We ran r2SCAN on Nb2Si (I4/mcm) and found that its mean density of states in a window of roughly ±0.2 eV centred on EF is 0.637 states/eV per atom.

When SbGaSeTe2 (R3m) (at 2 GPa) is calculated with r2SCAN+D3(BJ), the mean density of states in a window of roughly ±0.2 eV centred on EF is 0.132 states/eV per atom.

We ran r2SCAN-L on NbSn2S5Se (P3m1) and found that its mean density of states in a window of roughly ±0.2 eV centred on EF is 0.279 states/eV per atom.

We ran LDA on ordered Zr0.5Ti0.5Te2 (P2/m) (+2.4% (100) biaxial strain) (remark: doubtful: the average over energy may be far from the value at the Fermi level itself, and can even change the other way) and found that its mean density of states in a window of roughly ±0.2 eV centred on EF is 0.364 states/eV per atom.

When Ta2Ge3 (C2/m) is calculated with optB88-vdW, the mean density of states in a window of roughly ±0.2 eV centred on EF is 0.300 states/eV per atom.

We ran HISS on CoCuAuNi2 (P4mm) ((001) in-plane biaxial strain of +1.6%, no out-of-plane cell relaxation) and found that its mean density of states in a window of roughly ±0.2 eV centred on EF is 0.220 states/eV per atom, its spin polarization ratio near the Fermi energy is -6.11 % and its maximum local spin moment is 1.885 μB.

We ran r2SCAN on PrAgAl3 (I4mm) (+1.5% biaxial strain in the (100) plane) and found that its mean density of states in a window of roughly ±0.2 eV centred on EF is 0.856 states/eV per atom, its spin polarization ratio near the Fermi energy is 59.98 %, its maximum local spin moment is 2.092 μB, its total energy per atom referenced to zero strain is -4.487 meV per atom and its half-trace of the in-plane stress tensor (compression negative) is 1.869 GPa.

We ran LDA on SnGe2STe2 (P-3m1) (at 2 GPa) (remark: doubtful) and found that its mean density of states in a window of roughly ±0.2 eV centred on EF is 0.042 states/eV per atom.

When K2BaIrO5 (Immm) (+0.5% biaxial strain in the (001) plane) is calculated with vdW-DF-cx, the mean density of states in a window of roughly ±0.2 eV centred on EF is 0.781 states/eV per atom.

When V2CoGa (Immm) (+2.25% shear deformation between [001] and [010]) is calculated with vdW-DF2, the mean density of states in a window of roughly ±0.2 eV centred on EF is 1.099 states/eV per atom, the average vF is 2.327 10⁵ m/s, the total energy per atom referenced to zero strain is 1.439 meV per atom and the shear stress σs is 1.555 GPa.

When Fe2SnSi (P4/mmm) is calculated with vdW-DF2, the mean density of states in a window of roughly ±0.2 eV centred on EF is 0.475 states/eV per atom and the average vF is 2.879 10⁵ m/s.

When Au2AgZn (P4/mmm) is calculated with r2SCAN+D3(BJ), the mean density of states in a window of roughly ±0.2 eV centred on EF is 0.266 states/eV per atom and the average vF is 10.43 10⁵ m/s.

When Au4In3Sb3 (P3m1) (+2% (0001) biaxial strain) is calculated with OFR2, the mean density of states in a window of roughly ±0.2 eV centred on EF is 0.385 states/eV per atom.

When Li3Dy (Fm-3m) (at the lattice parameters of Mg3Dy) is calculated with LDA (remark: doubtful: the run may have ended in a false, metastable or unconverged electronic or spin state), the mean density of states in a window of roughly ±0.2 eV centred on EF is 5.556 states/eV per atom, the average vF is 0.688 10⁵ m/s and the spin polarization ratio near the Fermi energy is -80.03 %.

We ran HSE06 on Ag5Cu3 (I4mm) (-3% [100] uniaxial strain, lateral dimensions fixed) and found that its mean density of states in a window of roughly ±0.2 eV centred on EF is 0.212 states/eV per atom, its total energy per atom referenced to zero strain is 6.488 meV per atom and its uniaxial stress (tension positive) is -4.397 GPa.

We ran PBEsol on Y2Fe2In (Cmmm) (-1.6% (010) biaxial strain) and found that its mean density of states in a window of roughly ±0.2 eV centred on EF is 0.976 states/eV per atom, its total energy per atom referenced to zero strain is 5.087 meV per atom and its half-trace of the in-plane stress tensor (compression negative) is -2.502 GPa.

We ran r2SCAN on AgCo2GaTe4 (I-42m) (remark: not the ground state; doubtful) and found that its mean density of states in a window of roughly ±0.2 eV centred on EF is 0.811 states/eV per atom.

When VAu (P2_1/m) is calculated with PBEsol+SOC (remark: doubtful), the mean density of states in a window of roughly ±0.2 eV centred on EF is 0.815 states/eV per atom.

When ErZrBi (P4/nmm) (at 6 GPa) is calculated with HSE06 (remark: doubtful), the mean density of states in a window of roughly ±0.2 eV centred on EF is 1.156 states/eV per atom.

When Ga2Bi2S5 (P-3m1) (at the lattice parameters of Ga2Bi2Se5) is calculated with r2SCAN+rVV10 (remark: doubtful), the mean density of states in a window of roughly ±0.2 eV centred on EF is 0.157 states/eV per atom.

When Ir8Ni (I4/mmm) (+1.5% axial strain in the [100] direction) is calculated with r2SCAN+rVV10, the mean density of states in a window of roughly ±0.2 eV centred on EF is 1.056 states/eV per atom.

When HfZrAg (I4mm) is calculated with r2SCAN, the mean density of states in a window of roughly ±0.2 eV centred on EF is 0.428 states/eV per atom, the average vF is 4.611 10⁵ m/s, the arithmetic mean of the Voigt and Reuss shear moduli is 49.72 GPa, the E_VRH is 130.3 GPa, the structural energy difference relative to the P4/nmm form is -2.66 meV per atom and the Poisson's ratio (Voigt–Reuss–Hill average) is 0.310.

When Mg2Sc2Li (I4/mmm) (+3% (100) biaxial strain) is calculated with r2SCAN (remark: doubtful: the average over energy may be far from the value at the Fermi level itself, and can even change the other way), the mean density of states in a window of roughly ±0.2 eV centred on EF is 0.935 states/eV per atom.

We ran PBEsol+SOC on NpRh2Si2 (I4/mmm) and found that its mean density of states in a window of roughly ±0.2 eV centred on EF is 1.447 states/eV per atom, its maximum local spin moment is 3.056 μB and its maximum absolute local orbital moment is 3.174 μB.